Computed values

Ba3PtO4 (I4/mmm), +1% biaxial strain in the (001) plane, other dimensions held
functional: PET-OMat-S+D3(BJ) (machine-learned potential)
strain energy: 3.468 meV/atom
half-trace of the in-plane stress tensor (compression negative): 2.932 GPa

Ni2Pt7 (P-31m, trigonal), P = 5 GPa
functional: PET-OMat-S (machine-learned potential)
V/N: 14 A^3/atom

Pt2Te (P63/mmc, hexagonal), [1-100] axis strained uniaxially by +4.5%
functional: DFT (r2SCAN)
remark: without LO-TO splitting
highest optical phonon frequency at Γ: 160 cm-1

CrRuTa2 (P4/mmm, tetragonal)
functional: SevenNet-0 (machine-learned potential)
elastic stiffness constant C44: 52.04 GPa
ν_VRH: 0.408
longitudinal wave speed c_L in a polycrystal: 4.838 km s⁻¹
shear sound speed (polycrystalline): 1.908 km s⁻¹
θ_D from elastic constants: 258.4 K

PtCu (P4mm)
functional: DFT-PBEsol
electronic density of states near the Fermi level (within about 0.2 eV): 0.890 states/eV per atom
polarization-averaged intraband plasma energy: 6.212 eV
Drude plasma frequency for light polarized in the basal plane: 6.865 eV
ω_p ∥ c: 4.637 eV
direction-averaged ρλ: 7.295 10⁻¹⁶ Ω m²
ρλ perpendicular to the c-axis: 5.895 10⁻¹⁶ Ω m²

MgYSiGe2 (P3m1)
functional: DFT (LDA)
calculated bandgap: 0.0 eV

Al2Bi3Ga2Sb (C2, monoclinic)
functional: PET-MAD-S 1.6 (machine-learned potential)
V/N: 31 A^3/atom

Al3GeRu4 (Pmmm, orthorhombic)
functional: PET-OMat-S (machine-learned potential)
E_form: -0.6 eV/atom

AlCu2Si (Fm-3m, cubic)
functional: SevenNet-l3i5 (machine-learned potential)
softest optical mode frequency at q = 0 (negative if unstable): 94.38 cm-1

theta-Al2O3, [010] axis strained uniaxially by -1%
functional: M05-2X
calculated direct band gap: 10.62 eV
measured: unstrained Al2O3 (α, R-3c): band gap = 8.8 eV (300 K)

YRh2PtB (P4/mmm)
functional: PET-OMat-S (machine-learned potential)
softest optical mode frequency at q = 0 (negative if unstable): 83.07 cm-1

half-Heusler GePtTi (F-43m, cubic)
functional: DFT-PBEsol
remark: doubtful
total (electronic + ionic) dielectric constant: 24

β-BaO8P2Zr
functional: DFT-PBEsol
remark: without LO-TO splitting
highest optical phonon frequency at Γ: 1182 cm-1

Au2In2Sb (P-3m1)
functional: hybrid DFT (HSE06)
V/N: 24 A^3/atom

chalcopyrite CuGaS2, [110] axis strained uniaxially by -1%
functional: PET-OMat-S (machine-learned potential)
softest optical mode frequency at q = 0 (negative if unstable): 76.01 cm-1

In2MnS4Sn (I-42m, tetragonal)
functional: hybrid DFT (HSE06)
calculated bandgap: 0.7 eV

Si5Sn (P3m1, trigonal), (0001) plane strained biaxially by -1.5%
functional: DFT-PBEsol
calculated bandgap: 0.0 eV

CsTiO6Cl (P312), +2.4% biaxial strain in the (0001) plane
functional: DFT (LDA)
V/N: 15 A^3/atom

Ba4BrI4P (C2/m, monoclinic)
functional: r2SCAN0
remark: doubtful: it includes the strain energy of another functional's geometry
mixing enthalpy with respect to C2/m Ba4PI5 and C2/m Ba4PBr5: 12.03 meV/atom

Cu2Se2SiTe2Zn (Fmm2, orthorhombic)
functional: hybrid DFT (HSE06)
softest optical mode frequency at q = 0 (negative if unstable): 56.88 cm-1

Al2BGaSb4 (R3m, rhombohedral)
functional: TASK
electronic density of states near the Fermi level (within about 0.2 eV): 0.024 states/eV per atom

LaSiZn (P-6m2, hexagonal), +3% equibiaxial strain in (0001), other strain components zero
functional: r2SCAN-L
electronic density of states near the Fermi level (within about 0.2 eV): 0.673 states/eV per atom
mean Fermi speed: 3.372 10⁵ m/s
strain energy: 22.88 meV/atom
half-trace of the in-plane stress tensor (compression negative): 5.545 GPa

PbSeTe4Zn4 (R3m, rhombohedral)
functional: DFT (r2SCAN)
remark: without LO-TO splitting
highest optical phonon frequency at Γ: 204 cm-1

BiClO2Pb (Cmcm, orthorhombic)
functional: DFT (LDA)
E_form: -1.6 eV/atom